First-principles data

Within r2SCAN, the (11-20) Sc4Au2CuGa surface [No. 166] (film thickness 4.7 Å) is found to have a density of states within about 0.2 eV of the Fermi level of 0.798 states/eV per atom.
Within r2SCAN, the (101) VW4Si3 surface [No. 140] (film thickness 4.3 Å) is found to have a density of states within about 0.2 eV of the Fermi level of 0.424 states/eV per atom.
Within r2SCAN, a (001) film of CoRh2Te4 (thickness ≈ 12 Å, indices referred to the ordered cell, Se substituted for the outermost Te) is found to have a density of states within about 0.2 eV of the Fermi level of 0.703 states/eV per atom.
Within r2SCAN, the (100) surface of ScFe4As2 [P42/mnm] (3.5 Å film) is found to have a density of states within about 0.2 eV of the Fermi level of 0.821 states/eV per atom, a spin polarisation near the Fermi level of -42.69 % and a largest spin moment on one atom of 2.960 μB.
Within BLYP, the (010) Ti2VSi3 surface [No. 38] (film thickness 5.6 Å) is found to have a density of states within about 0.2 eV of the Fermi level of 0.773 states/eV per atom.
Within MS-PBEl, a (110) film of Pd2AuBi (≈9-Å-thick layer) (remark: doubtful) is found to have a density of states within about 0.2 eV of the Fermi level of 0.455 states/eV per atom.
Within PBEsol, the (110) surface of CoNi3Cu2 [P4mm] (7.0 Å film) is found to have a density of states within about 0.2 eV of the Fermi level of 1.311 states/eV per atom and a largest spin moment on one atom of 1.887 μB.
A (101) film of Sc3PdGa2 (about 9 Å thick ({310} on the underlying cubic axes), with Al for the outermost Ga) was studied in vdW-DF-cx, where its density of states within about 0.2 eV of the Fermi level equals 0.835 states/eV per atom.
the (100) Y2IrSi2 surface [No. 127] (film thickness 6.4 Å) was studied in PBEsol, where its density of states within about 0.2 eV of the Fermi level equals 0.815 states/eV per atom.
Within PBEsol, the (11-20) surface of Pt3NiAl5 [P3m1] (6.2 Å film) is found to have a density of states within about 0.2 eV of the Fermi level of 0.547 states/eV per atom.
Within HSE06, the (100) surface of SrRuIrGa2 [I-4m2] (10.6 Å film) is found to have a density of states within about 0.2 eV of the Fermi level of 0.409 states/eV per atom.
the (100) BaMg2Sn2 surface [No. 129] (film thickness 4.9 Å) was studied in r2SCAN (remark: doubtful), where its density of states within about 0.2 eV of the Fermi level equals 0.411 states/eV per atom.
La2NiAu2 [No. 12] was studied in TASK, where its density of states within about 0.2 eV of the Fermi level equals 0.521 states/eV per atom.
the (110) Y2PdGe surface [No. 11] (film thickness 10.0 Å) was studied in HSEsol, where its density of states within about 0.2 eV of the Fermi level equals 0.545 states/eV per atom.
Within PBEsol, the (100) surface of Ac4CoCl5 [Immm] (4.0 Å film) is found to have a density of states within about 0.2 eV of the Fermi level of 0.808 states/eV per atom.
The (10-10) surface of Y3NiIn5 [P-62m] (12.8 Å film) was studied in PBEsol, where its density of states within about 0.2 eV of the Fermi level equals 0.551 states/eV per atom.